Computed values

| Compound | Symmetry | Functional | Result |
|---|---|---|---|
| orthorhombic NiCoSi | No. 62 | r²SCAN | Co 3d PDOS per atom integrated over occupied states 7.9; occupied Co 3d band centre relative to E_F -2.38 eV; Ni 3d PDOS per atom integrated over occupied states 8.9; occupied Ni 3d band centre relative to E_F -2.70 eV; Si 3p PDOS per atom integrated over occupied states 3.1; occupied Si 3p band centre relative to E_F -5.07 eV |
| tetragonal ZnZr2Sc2 | No. 139 | r²SCAN | Sc 3d PDOS per atom integrated over occupied states 2.0; occupied Sc 3d band centre relative to E_F -1.15 eV; Zr 4d PDOS per atom integrated over occupied states 3.2; occupied Zr 4d band centre relative to E_F -1.24 eV; Zn 3d PDOS per atom integrated over occupied states 9.9; occupied Zn 3d band centre relative to E_F -7.22 eV |
| La2HfRh4As3 | P-4m2 | r²SCAN | La 5d PDOS per atom integrated over occupied states 2.2; occupied La 5d band centre relative to E_F -2.72 eV; La 4f PDOS per atom integrated over occupied states 0.2; occupied La 4f band centre relative to E_F -2.02 eV; Hf 5d PDOS per atom integrated over occupied states 2.9; occupied Hf 5d band centre relative to E_F -2.95 eV |
| Ca4PrO(BO3)3 | Cm | r²SCAN | Pr 5d PDOS per atom integrated over occupied states 1.2; normalized first moment of the occupied Pr 5d projected density of states about the VBM -2.24 eV; B 2p PDOS per atom integrated over occupied states 1.1; normalized first moment of the occupied B 2p projected density of states about the VBM -4.14 eV; O 2p PDOS per atom integrated over occupied states 5.1; normalized first moment of the occupied O 2p projected density of states about the VBM -2.30 eV |
| orthorhombic Zn2Y5Te2 | No. 63 | r²SCAN+rVV10 | Y 4d PDOS per atom integrated over occupied states 2.3; occupied Y 4d band centre relative to E_F -1.77 eV; Zn 3d PDOS per atom integrated over occupied states 9.9; occupied Zn 3d band centre relative to E_F -7.06 eV; Te 5s PDOS per atom integrated over occupied states 1.6; occupied Te 5s band centre relative to E_F -12.48 eV |
| monoclinic Ga3Sc2Si2 | No. 12 | r²SCAN | Sc 3d PDOS per atom integrated over occupied states 2.0; occupied Sc 3d band centre relative to E_F -2.16 eV; Ga 4s PDOS per atom integrated over occupied states 1.1; occupied Ga 4s band centre relative to E_F -6.47 eV; Ga 4p PDOS per atom integrated over occupied states 2.1; occupied Ga 4p band centre relative to E_F -4.19 eV |
| monoclinic NiTi2Sb | No. 11 | r²SCAN | Sb 5p PDOS per atom integrated over occupied states 3.9; occupied Sb 5p band centre relative to E_F -3.91 eV |
| RaGdFe2O5 | P4/mmm | r²SCAN+U | Gd 5d PDOS per atom integrated over occupied states 1.3; normalized first moment of the occupied Gd 5d projected density of states about the VBM -4.62 eV; Gd 4f PDOS per atom integrated over occupied states 7.1; normalized first moment of the occupied Gd 4f projected density of states about the VBM -4.48 eV; Fe 3d PDOS per atom integrated over occupied states 5.9; normalized first moment of the occupied Fe 3d projected density of states about the VBM -6.03 eV |
| orthorhombic FeMgFrF6 | No. 74 | r²SCAN+U | Fe 3d PDOS per atom integrated over occupied states 5.5; normalized first moment of the occupied Fe 3d projected density of states about the VBM -5.10 eV; F 2p PDOS per atom integrated over occupied states 5.8; normalized first moment of the occupied F 2p projected density of states about the VBM -2.01 eV |
| orthorhombic La5Sb4S | No. 71 | r²SCAN+rVV10 | La 5d PDOS per atom integrated over occupied states 2.0; La 4f PDOS per atom integrated over occupied states 0.2; occupied La 4f band centre relative to E_F -1.83 eV; Sb 5s PDOS per atom integrated over occupied states 1.5; occupied Sb 5s band centre relative to E_F -8.98 eV; Sb 5p PDOS per atom integrated over occupied states 3.7 |
| triclinic C12H10CuIN4 | No. 2 | r²SCAN+rVV10 | H 1s PDOS per atom integrated over occupied states 0.7; normalized first moment of the occupied H 1s projected density of states about the VBM -7.69 eV; I 5p PDOS per atom integrated over occupied states 5.7; normalized first moment of the occupied I 5p projected density of states about the VBM -1.76 eV |
| trigonal SnPt2Se3 | No. 164 | r²SCAN | Se 4p PDOS per atom integrated over occupied states 4.3; occupied Se 4p band centre relative to E_F -4.37 eV |
| Ca2Zn7 | R-3m | r²SCAN | Zn 3d PDOS per atom integrated over occupied states 10; occupied Zn 3d band centre relative to E_F -7.52 eV |
| monoclinic Pr3Si2O7Cl3 | No. 4 | r²SCAN | Cl 3p PDOS per atom integrated over occupied states 5.4; normalized first moment of the occupied Cl 3p projected density of states about the VBM -1.41 eV |
| P4O7 | P21/c | r²SCAN+rVV10 | P 3p PDOS per atom integrated over occupied states 1.6; normalized first moment of the occupied P 3p projected density of states about the VBM -4.70 eV; O 2p PDOS per atom integrated over occupied states 5.0; normalized first moment of the occupied O 2p projected density of states about the VBM -4.62 eV |
| hexagonal Hg2La | No. 191 | r²SCAN | La 5d PDOS per atom integrated over occupied states 2.6; occupied La 5d band centre relative to E_F -2.12 eV; La 4f PDOS per atom integrated over occupied states 0.2; occupied La 4f band centre relative to E_F -1.35 eV; Hg 5d PDOS per atom integrated over occupied states 9.9; occupied Hg 5d band centre relative to E_F -7.72 eV |
| monoclinic Rh2NiB2 | No. 15 | r²SCAN | Ni 3d PDOS per atom integrated over occupied states 8.8; occupied Ni 3d band centre relative to E_F -2.41 eV; Rh 4d PDOS per atom integrated over occupied states 8.2; occupied Rh 4d band centre relative to E_F -3.04 eV; B 2p PDOS per atom integrated over occupied states 2.5; occupied B 2p band centre relative to E_F -5.14 eV |
| hexagonal Pd2Ni12Ge7 | No. 174 | r²SCAN | Ni 3d PDOS per atom integrated over occupied states 8.9; occupied Ni 3d band centre relative to E_F -1.96 eV; Pd 4d PDOS per atom integrated over occupied states 9.3; occupied Pd 4d band centre relative to E_F -3.22 eV; Ge 4s PDOS per atom integrated over occupied states 1.5; occupied Ge 4s band centre relative to E_F -9.76 eV |
| elpasolite LuNaCs2Cl6 | - | r²SCAN+rVV10 | Cs 5p PDOS per atom integrated over occupied states 6.0; normalized first moment of the occupied Cs 5p projected density of states about the VBM -5.77 eV; Lu 5d PDOS per atom integrated over occupied states 1.8; Lu 4f PDOS per atom integrated over occupied states 14; normalized first moment of the occupied Lu 4f projected density of states about the VBM -2.39 eV; Cl 3p PDOS per atom integrated over occupied states 5.6 |
| tetragonal Ga3AuLa | No. 107 | r²SCAN | Ga 4s PDOS per atom integrated over occupied states 1.1; occupied Ga 4s band centre relative to E_F -6.58 eV; Ga 4p PDOS per atom integrated over occupied states 2.1; occupied Ga 4p band centre relative to E_F -3.34 eV |
| orthorhombic Sn2ZnBa | No. 63 | r²SCAN | Sn 5p PDOS per atom integrated over occupied states 3.4; occupied Sn 5p band centre relative to E_F -2.54 eV |
| rhombohedral Al3AgCs2F12 | No. 166 | r²SCAN | F 2p PDOS per atom integrated over occupied states 5.7; normalized first moment of the occupied F 2p projected density of states about the VBM -4.45 eV |
| Na2(SH)Br | P21/m | r²SCAN | H 1s PDOS per atom integrated over occupied states 0.5; normalized first moment of the occupied H 1s projected density of states about the VBM -4.33 eV; S 3p PDOS per atom integrated over occupied states 5.0; normalized first moment of the occupied S 3p projected density of states about the VBM -1.42 eV; Br 4p PDOS per atom integrated over occupied states 5.7; normalized first moment of the occupied Br 4p projected density of states about the VBM -1.77 eV |
| triclinic C7H4CuN4O3 | No. 2 | r²SCAN+rVV10 | N 2p PDOS per atom integrated over occupied states 3.7; normalized first moment of the occupied N 2p projected density of states about the VBM -4.41 eV; H 1s PDOS per atom integrated over occupied states 0.4; normalized first moment of the occupied H 1s projected density of states about the VBM -8.46 eV |
| hexagonal NiHf6As2 | No. 189 | r²SCAN | Hf 5d PDOS per atom integrated over occupied states 3.1; occupied Hf 5d band centre relative to E_F -2.08 eV; Ni 3d PDOS per atom integrated over occupied states 8.7; occupied Ni 3d band centre relative to E_F -2.86 eV; As 4s PDOS per atom integrated over occupied states 1.5; occupied As 4s band centre relative to E_F -12.05 eV |
| monoclinic YbPb2SbO6 | No. 12 | r²SCAN | Pb 6s PDOS per atom integrated over occupied states 1.8; normalized first moment of the occupied Pb 6s projected density of states about the VBM -5.55 eV; Pb 6p PDOS per atom integrated over occupied states 0.9; normalized first moment of the occupied Pb 6p projected density of states about the VBM -2.96 eV; Yb 5d PDOS per atom integrated over occupied states 1.4; normalized first moment of the occupied Yb 5d projected density of states about the VBM -4.08 eV |
| monoclinic C4H10BrNO | No. 14 | r²SCAN+rVV10 | C 2p PDOS per atom integrated over occupied states 2.8; normalized first moment of the occupied C 2p projected density of states about the VBM -5.49 eV; H 1s PDOS per atom integrated over occupied states 0.7; normalized first moment of the occupied H 1s projected density of states about the VBM -5.68 eV; O 2p PDOS per atom integrated over occupied states 4.5; normalized first moment of the occupied O 2p projected density of states about the VBM -3.82 eV |
| monoclinic CsScH2P2O8 | No. 14 | r²SCAN | Cs 5p PDOS per atom integrated over occupied states 6.0; normalized first moment of the occupied Cs 5p projected density of states about the VBM -5.99 eV; Sc 3d PDOS per atom integrated over occupied states 1.1; normalized first moment of the occupied Sc 3d projected density of states about the VBM -3.28 eV; H 1s PDOS per atom integrated over occupied states 0.3; normalized first moment of the occupied H 1s projected density of states about the VBM -7.47 eV |
| tetragonal CuMo4Nb5 | No. 123 | r²SCAN | Nb 4d PDOS per atom integrated over occupied states 4.2; occupied Nb 4d band centre relative to E_F -2.16 eV; Mo 4d PDOS per atom integrated over occupied states 5.3; occupied Mo 4d band centre relative to E_F -2.05 eV; Cu 3d PDOS per atom integrated over occupied states 9.6; occupied Cu 3d band centre relative to E_F -3.42 eV |
| C2H12GaN2O11P3 | Cc | r²SCAN+rVV10 | Ga 4p PDOS per atom integrated over occupied states 0.8; normalized first moment of the occupied Ga 4p projected density of states about the VBM -5.26 eV; C 2p PDOS per atom integrated over occupied states 2.9; normalized first moment of the occupied C 2p projected density of states about the VBM -4.98 eV; P 3p PDOS per atom integrated over occupied states 1.1; normalized first moment of the occupied P 3p projected density of states about the VBM -5.29 eV |
| triclinic C28H14Cl2N4 | No. 2 | r²SCAN+rVV10 | C 2p PDOS per atom integrated over occupied states 2.6; normalized first moment of the occupied C 2p projected density of states about the VBM -5.54 eV; H 1s PDOS per atom integrated over occupied states 0.7; normalized first moment of the occupied H 1s projected density of states about the VBM -6.43 eV; N 2p PDOS per atom integrated over occupied states 3.5; normalized first moment of the occupied N 2p projected density of states about the VBM -4.02 eV |
| monoclinic C10H17NO6 | No. 4 | r²SCAN+rVV10 | N 2p PDOS per atom integrated over occupied states 3.8; normalized first moment of the occupied N 2p projected density of states about the VBM -5.07 eV |